At the EAM (force field) level, Zr8FeNiCo2 [#89] (remark: doubtful: it relaxed to a cell whose proportions differ from the given one's by over 8%) shows a volume of 18 Å³ per atom.